First-principles data

At the r²SCAN and r²SCAN+rVV10 level, AlCdSbTe (space group #160) shows a largest Pockels coefficient of 3.84 pm/V, a largest n3r of 104 pm/V and a largest n3r over the permittivity along the field of 9.22 pm/V.